First-principles data

Task: estimate the r2SCAN+rVV10 result for triclinic BaCrF8 [P-1].
Answer: highest magnetic moment on any atom 0.57 μ_B, saturation magnetization 0.11 T and E(lowest non-FM order) − E(FM) 22 meV per magnetic atom

Q: What does PBE give for LaSn [P4/mmm]?
A: The highest magnetic moment on any atom is 0.18 μ_B, the saturation magnetization is 0.06 T, the Fermi-level spin polarization magnitude is 5 % and the E(lowest non-FM order) − E(FM) is 2 meV per magnetic atom.